Computed values

| formula | symmetry | system | functional | remark | lowest principal value of the migration dipole tensor, P_saddle − ⟨P_ground⟩ with the ground state averaged over its orientations (positive when it dilates the lattice) [eV] | middle eigenvalue of ΔP = P_saddle − ⟨P_ground state⟩, with ⟨ ⟩ the average over orientations (positive for lattice expansion) [eV] | maximum eigenvalue of the elastic dipole difference P_saddle − ⟨P_gs⟩, with ⟨ ⟩ the average over orientations (positive = expansive) [eV] |
|---|---|---|---|---|---|---|---|
| hcp Ru | - | vacancy-mediated Si diffusion on the Ru sublattice, path: the lowest for long-range travel | r²SCAN | a rival form or path lies close; the same calculation in PBEsol missed its lab check | -1.3 | 1.8 | 12.4 |
| HfSiO4 | I41/amd | Ga migration by the interstitial mechanism, path: the lowest for long-range travel along one line, charge +3 | GGA-PBEsol | not checked against measurements | -0.5 | 2.7 | 3.4 |
| ordered Hf0.5Zr0.5O2 | Pc | Ga interstitial migration, an ordered alloy, path: the lowest for long-range travel along one line, charge +3 | r²SCAN | a rival form or path lies close; not checked against measurements | -14.0 | -3.8 | 7.7 |
| cubic In2O3 | - | Cl interstitial migration, path: the lowest for long-range travel, charge +1 | GGA-PBEsol | a rival form or path lies close; not checked against measurements | -4.3 | -1.7 | 7.3 |
| wurtzite AlN | - | Pd interstitial migration, path: the lowest for long-range travel within one plane, charge 0 | r²SCAN | not checked against measurements | 0.6 | 3.2 | 8.2 |
| beta-Ga2O3 | C2/m | Fe interstitial migration, path: the lowest for long-range travel along one line, charge +3 | r²SCAN | a rival form or path lies close; the supercell may bias an open shell's anisotropy; not checked against measurements | -5.1 | -2.0 | 2.8 |
| hexagonal La2O3 | P-3m1 | Sb interstitial migration, path: the lowest for long-range travel within one plane, charge -1 | GGA-PBEsol | not checked against measurements | 1.3 | 2.5 | 11.1 |
| monoclinic HfO2 | - | Au interstitial migration, path: the lowest for long-range travel, charge +3 | GGA-PBEsol | a rival form or path lies close; not checked against measurements | -1.3 | 11.9 | 17.2 |
| diamond cubic Si | Fd-3m | Co migration by the interstitial mechanism, path: the lowest for long-range travel, charge 0 | r²SCAN | a rival form or path lies close; this method missed its lab check | 1.8 | 2.9 | 4.3 |
| 3C-CSi | - | He interstitial migration, path: the lowest for long-range travel, charge 0 | HSE | not checked against measurements | -6.0 | 6.9 | 6.9 |
| sapphire (Al2O3) | - | Pd interstitial migration, path: the lowest for long-range travel within one plane, charge 0 | r²SCAN | not checked against measurements | -1.1 | 6.3 | 15.7 |
| α-GaN | - | Sn interstitial migration, path: the lowest for long-range travel within one plane, charge +2 | GGA-PBEsol | a rival form or path lies close; not checked against measurements | -9.7 | -1.4 | 8.7 |
| monoclinic ZrO2 | P21/c | La migration by the interstitial mechanism, path: the lowest for long-range travel along one line, charge +3 | HSE | a rival form or path lies close; not checked against measurements | -13.5 | -9.8 | 2.2 |
| CaF2-type CoSi2 | - | vacancy-mediated Zn diffusion on the Co sublattice, path: the lowest for long-range travel | GGA-PBEsol | not checked against measurements | 4.1 | 7.2 | 11.2 |
| zinc-blende Si0.5Ge0.5 | - | Ga interstitial migration, an ordered alloy, path: the lowest for long-range travel, charge +1 | r²SCAN | not checked against measurements | -7.6 | 6.8 | 6.8 |
| rutile O2Sn | P42/mnm | H interstitial migration, path: the lowest for long-range travel along one line, charge +1 | GGA-PBEsol | not checked against measurements | -3.8 | -0.8 | 2.6 |
| rock-salt NTi | Fm-3m | vacancy-mediated Ta diffusion on the Ti sublattice, path: the lowest for long-range travel | r²SCAN | not checked against measurements | 2.5 | 5.6 | 31.6 |
| fcc Ir | - | H interstitial migration, path: the lowest for long-range travel | r²SCAN | the same calculation in PBEsol missed its lab check | -0.6 | 4.5 | 4.5 |
| C | Fd-3m | N migration by the interstitial mechanism, path: the lowest for long-range travel, charge 0 | HSE | the same calculation in r2SCAN missed its lab check | -17.7 | -11.5 | 29.5 |
| body-centered cubic Ta | - | O interstitial migration, path: the lowest for long-range travel | GGA-PBEsol | this method missed its lab check | 1.7 | 4.6 | 4.6 |
| zinc-blende ZnS | F-43m | H migration by the interstitial mechanism, path: the lowest for long-range travel, charge -1 | HSE | not checked against measurements | -5.1 | -3.4 | 8.9 |
| anatase (O2Ti) | - | Zr interstitial migration, path: the lowest for long-range travel, charge +4 | HSE | not checked against measurements | -14.5 | -3.4 | 6.5 |
| α-quartz O2Si | P3221 | Zn interstitial migration, path: the lowest for long-range travel along one line, charge 0 | GGA-PBEsol | a rival form or path lies close; not checked against measurements | -2.1 | 0.8 | 4.0 |
| cubic AsB | - | O interstitial migration, path: the lowest for long-range travel, charge 0 | r²SCAN | not checked against measurements | -17.5 | -1.1 | 13.5 |